Calculated properties

clean monoclinic ZrO2(-111) slab, surface Zr atom (bonded to 6 O, and to Cl of the adsorbate; 1.2 Å below the adsorbate-free surface's top heavy atom; one of 4 alike) beside the adsorbed product of the step HfCl4 → HfCl3* + Cl*, θ = 0.75 nm⁻²; PBEsol ΔSCF on r²SCAN+rVV10 geometries (remark: its lab check passed, but had no case like this; its calibration, in a metal, may not carry over; the product may have lower forms; less sure for a transition metal in a compound); binding energy E_b of the zirconium 3d5/2 level with respect to the vacuum level of the surface without adsorbates (calibrated to one measured line) 186.55 eV